Calculated properties

DFT (LDA) gives InLiCs₂F₆ (P3̄m1) a ΔH_f of -2.92 eV atom⁻¹.